Simulation summary

Task: estimate the r2SCAN+SOC result for the (10-10) surface plane of Al₃AuLa₃Si₂ (No. 189) (d_slab = 18.7 Å).
Answer: electron work function 2.35 eV

Task: estimate the GGA-PBEsol result for a (10-10)-cut slab of AlCo₃Sc₂ (roughly 9 angstroms thick, using the ordered phase's crystallographic axes, outermost cobalt atoms replaced by iridium).
Answer: electron work function 3.82 eV

Task: estimate the rVV10 result for a 2D sheet of Ti₃ZrTe₈ (No. 166) (3-layer slab).
Answer: electron work function 5.03 eV

Task: estimate the GGA-PBEsol result for the (110) surface of MgMnRhPt (F-43m) (8.6 Å film).
Answer: electron work function 4.47 eV

Q: What does HISS give for the (11-20) surface of AuCu5Sn6 (P-31m) (7.2 Å film)?
A: The electron work function is 4.36 eV.

Task: estimate the GGA-PBEsol result for the (110) surface of YTi2Co3 (P4/mmm) (6.3 Å film).
Answer: electron work function 3.79 eV

Task: estimate the DFT-LDA result for the (11-20) surface of Sc2AsS (R-3m) (13.1 Å film).
Answer: electron work function 3.77 eV

Q: What does GGA-PBEsol give for the (110) surface plane of Cu₂Nb₃ (No. 139) (d_slab = 6.9 Å)?
A: The electron work function is 4.60 eV.

Q: What does GGA-PBEsol give for the (001) surface of Ba2IrO4 (I4/mmm) (19.8 Å film)?
A: The electron work function is 2.02 eV.

Q: What does GGA-PBEsol give for a (100)-cut slab of Au₃SbBi₂ (thickness ≈ 14 Å, indexed as {11-20} in the underlying hexagonal cell, Pb substituted for the outermost Bi)?
A: The electron work function is 4.08 eV.

Q: What does PBEsol+U give for a (010)-cut slab of Zr₂O (t ≈ 8 Å, outermost Zr atoms replaced with Hf)?
A: The electron work function is 3.97 eV.

Q: What does r2SCAN meta-GGA give for the (0001) surface of Fe3Co4Ge2 (P-3m1) (22.1 Å film)?
A: The electron work function is 4.05 eV.

Task: estimate the HSE06 hybrid DFT result for a (101)-cut slab of Sn₂PdMg₂ (roughly 9 angstroms thick, using the ordered phase's crystallographic axes, outermost magnesium atoms replaced by indium).
Answer: electron work function 4.22 eV

Task: estimate the HSE06 hybrid DFT result for the (110) surface plane of Mo₂Ta (No. 123) (d_slab = 4.5 Å).
Answer: electron work function 4.53 eV

Q: What does r2SCAN meta-GGA give for the (11-20) surface plane of hexagonal Ni₃N (d_slab = 6.8 Å)?
A: The electron work function is 4.59 eV.

Q: What does vdW-DF give for the (100) surface of IrPt (P4/nmm) (6.8 Å film)?
A: The electron work function is 4.88 eV.